With PBE0@PBE, we obtain for a LaLuO3(11-20) slab in P3m1 (thickness t = 3.8 Å) an ionization energy of 6.21 eV.
Calculations on the (11-20) surface of MgCdZn3Se5 in R3m (6.1 Å film) with PBE+D3 yield an ionization energy of 5.72 eV.
With DFT (PBE), we obtain for an InGaPSb(11-20) slab in R3m (thickness t = 4.3 Å) an ionization energy of 5.20 eV.
Calculations on an atomically thin sheet of CdSnS2 in R3m (2-layer-thick film) with r²SCAN+D3(BJ) (remark: doubtful) yield an ionization energy of 4.72 eV.